DFT results

Crystal, Case, Functional, Remark, s-orbital spin population in the atom's PAW sphere [electrons], p-electron spin moment of the atom within its PAW sphere [electrons], nd↑ − nd↓ in the atom's PAW sphere [electrons]
a-InGaZnO4 (cooling rate 270 K/ps), "In atom (neighbours O at 2.04, 2.08, 2.15, 2.19 and 2.28 Å; nearest metal Ga at 2.93 Å; 3.85 Å from the defect) at interstitial H (charge 0; as H on metal; nearest metals Zn at 1.8 Å, Ga at 2.3 Å, Zn at 2.4 Å, Ga at 2.5 Å and Ga at 3.3 Å)", HSE06 on r2SCAN geometries, a learned potential made the glass; the structure isn't a minimum in HSE06; this form is never the stable one in HSE06, 0.001, 0.000, 0.001